{"compound": "Cu2Ga2TeS3", "space_group": "C2", "method": "r²SCAN", "density [g/cm³]": 4.95, "energy above competing phases [meV/atom]": 42, "cohesive energy [eV/atom]": 3.64}
{"compound": "La36W5SbO72", "space_group": "P-1", "method": "r²SCAN", "density [g/cm³]": 6.53, "energy above competing phases [meV/atom]": 8, "cohesive energy [eV/atom]": 6.87, "states at Fermi level [per eV per atom]": 0.22}
{"compound": "As₁₆Be₈HfSn₇", "space_group": "I4̄", "method": "r2SCANh", "density [g/cm³]": 5.35, "energy above competing phases [meV/atom]": 42}
{"compound": "scandium digermanide", "space_group": "Cmcm", "method": "r²SCAN", "density [g/cm³]": 5.72, "energy above competing phases [meV/atom]": 21, "cohesive energy [eV/atom]": 4.50, "states at Fermi level [per eV per atom]": 0.37}
{"compound": "AgLi", "space_group": "I4₁/amd", "method": "r²SCAN", "density [g/cm³]": 5.80, "energy above competing phases [meV/atom]": 17, "cohesive energy [eV/atom]": 2.38, "states at Fermi level [per eV per atom]": 0.32, "experiment": "AgLi (CsCl type, Pm-3m): density 5.99 g/cm³"}
{"compound": "lithium hexaboride", "space_group": "Pm3̄m", "method": "r²SCAN", "density [g/cm³]": 1.70, "cohesive energy [eV/atom]": 5.54, "states at Fermi level [per eV per atom]": 0.144}
{"compound": "BCNd₂", "space_group": "C2/m", "method": "vdW-DF3-opt2", "density [g/cm³]": 6.11, "energy above competing phases [meV/atom]": 2, "states at Fermi level [per eV per atom]": 0.60}
{"compound": "Cu8Ga7SiO16", "space_group": "C2/m", "method": "r2SCANh", "density [g/cm³]": 6.19, "energy above competing phases [meV/atom]": 97}
{"compound": "CaO₆W₂", "space_group": "Pnma", "method": "r²SCAN", "density [g/cm³]": 7.47, "cohesive energy [eV/atom]": 6.43, "states at Fermi level [per eV per atom]": 0.313}
{"compound": "CuSi₂Ti₂", "space_group": "P4/mnc", "method": "r²SCAN", "density [g/cm³]": 5.05, "cohesive energy [eV/atom]": 5.10, "states at Fermi level [per eV per atom]": 0.494}
{"compound": "Mg2ZnS3", "space_group": "Cc", "method": "r2SCAN+rVV10", "density [g/cm³]": 2.71, "energy above competing phases [meV/atom]": 50, "cohesive energy [eV/atom]": 3.83}
{"compound": "In₅Y₃", "space_group": "Cmcm", "method": "r²SCAN", "density [g/cm³]": 6.77, "energy above competing phases [meV/atom]": -28, "cohesive energy [eV/atom]": 3.66, "states at Fermi level [per eV per atom]": 0.48}
{"compound": "CdIn₂N₄Si", "space_group": "I4̄2m", "method": "r²SCAN", "density [g/cm³]": 6.51, "energy above competing phases [meV/atom]": 34, "cohesive energy [eV/atom]": 4.10}
{"compound": "BiTe₂Y₃", "space_group": "Immm", "method": "r²SCAN", "density [g/cm³]": 6.73, "energy above competing phases [meV/atom]": 13, "cohesive energy [eV/atom]": 4.61, "states at Fermi level [per eV per atom]": 0.48}
{"compound": "CoFeLa₂O₈Sr₂", "space_group": "Cmmm", "method": "r²SCAN", "density [g/cm³]": 6.32, "energy above competing phases [meV/atom]": 6, "cohesive energy [eV/atom]": 5.90}
{"compound": "rock salt sodium fluoride", "method": "r²SCAN", "density [g/cm³]": 2.88, "cohesive energy [eV/atom]": 3.93, "experiment": "density 2.79 g/cm³ (villiaumite, cubic), cohesive energy 761 kJ/mol (heats of formation)"}
{"compound": "LaAsP4", "space_group": "P21/m", "method": "r2SCAN+rVV10", "density [g/cm³]": 4.12, "energy above competing phases [meV/atom]": 9, "cohesive energy [eV/atom]": 4.25}
{"compound": "defect chalcopyrite cadmium gallium selenide", "method": "r²SCAN", "density [g/cm³]": 5.16, "energy above competing phases [meV/atom]": -19, "cohesive energy [eV/atom]": 3.16, "experiment": "density 5.32 g/cm³ (defect chalcopyrite)"}
{"compound": "β′-Mg₉Si₅", "method": "r²SCAN", "density [g/cm³]": 2.20, "energy above competing phases [meV/atom]": 70, "cohesive energy [eV/atom]": 2.89}
{"compound": "CdInSbTe", "space_group": "R3m", "method": "r2SCAN+rVV10", "density [g/cm³]": 5.70, "energy above competing phases [meV/atom]": 18, "cohesive energy [eV/atom]": 2.64}
{"compound": "MoZn₆", "space_group": "Fm3̄m", "method": "r²SCAN", "density [g/cm³]": 7.33, "energy above competing phases [meV/atom]": 4, "cohesive energy [eV/atom]": 2.11, "states at Fermi level [per eV per atom]": 0.40}
{"compound": "CaGeLi₂Se₄", "space_group": "I4̄2m", "method": "r²SCAN", "density [g/cm³]": 3.98, "energy above competing phases [meV/atom]": 19, "cohesive energy [eV/atom]": 3.64}
{"compound": "ZnInPTe", "space_group": "R3m", "method": "r2SCAN+rVV10", "density [g/cm³]": 5.26, "energy above competing phases [meV/atom]": 7, "cohesive energy [eV/atom]": 3.03}
{"compound": "HoNi₂Th", "space_group": "Amm2", "method": "r²SCAN", "density [g/cm³]": 10.52, "energy above competing phases [meV/atom]": -17, "states at Fermi level [per eV per atom]": 0.94}
{"compound": "Al₁₈BHf₃₆N₁₈", "space_group": "P6̄m2", "system": "spin-unpolarized", "method": "r²SCAN", "density [g/cm³]": 10.52, "cohesive energy [eV/atom]": 6.42, "states at Fermi level [per eV per atom]": 0.319}
{"compound": "O₈Ta₂TiZn", "space_group": "P2", "method": "r²SCAN", "density [g/cm³]": 7.57, "energy above competing phases [meV/atom]": 13, "cohesive energy [eV/atom]": 6.65}
{"compound": "CoNiZr₂", "space_group": "Amm2", "method": "r²SCAN", "density [g/cm³]": 7.60, "energy above competing phases [meV/atom]": 47, "cohesive energy [eV/atom]": 5.53, "states at Fermi level [per eV per atom]": 0.80}
{"compound": "ordered In₀.₅Al₀.₅N", "space_group": "Pmc2₁", "method": "r²SCAN", "density [g/cm³]": 5.52, "energy above competing phases [meV/atom]": 39, "cohesive energy [eV/atom]": 4.72}
{"compound": "Au₄Ga₃Sb₃", "space_group": "P3m1", "method": "r²SCAN", "density [g/cm³]": 10.21, "energy above competing phases [meV/atom]": 84, "cohesive energy [eV/atom]": 3.04, "states at Fermi level [per eV per atom]": 0.35}
{"compound": "Ag₈F₂₈MnSc₃Zn₄", "space_group": "Pm", "method": "r2SCANh", "density [g/cm³]": 5.07, "energy above competing phases [meV/atom]": 11}
{"compound": "SrPt(PO4)2", "space_group": "C2/m", "method": "r2SCAN+rVV10", "density [g/cm³]": 5.24, "energy above competing phases [meV/atom]": 0, "cohesive energy [eV/atom]": 5.41}
{"compound": "AsGe₂S₂", "space_group": "C2/m", "method": "r2SCAN+D4", "density [g/cm³]": 3.93, "energy above competing phases [meV/atom]": 194, "states at Fermi level [per eV per atom]": 0.18}